First-principles data

With PBE+D3(BJ), we obtain for S2Se2TaW (space group P3m1) a density of states within about 0.4 eV of the Fermi level of 0.353 states/eV per atom.

With GGA-PBE, we obtain for the (110) surface plane of CsCl-type HfRu (t_film = 4.5 Å) a density of states within about 0.2 eV of the Fermi level of 0.639 states/eV per atom.